amorphous In-Ga-Zn-O (In:Ga:Zn = 1:1:2), Zn atom (neighbours O at 1.94, 1.96, 2.01 and 2.17 Å; H at 1.83 Å; nearest metal Zn at 2.67 Å; 1.83 Å from the defect) at interstitial H (charge 0; as H on metal; nearest metals Zn at 1.8 Å, Zn at 1.8 Å, Ga at 2.5 Å, Zn at 2.9 Å and Zn at 3.0 Å) | HSE06 on r2SCAN geometries (remark: a learned potential made the glass; the structure isn't a minimum in HSE06; this form is never the stable one in HSE06) | spin-up minus spin-down s-electron count in the atomic PAW sphere: -0.013 electrons | p component of the local spin magnetization in the PAW sphere: -0.003 electrons | spin-up minus spin-down d occupation in the atom's PAW sphere: 0.054 electrons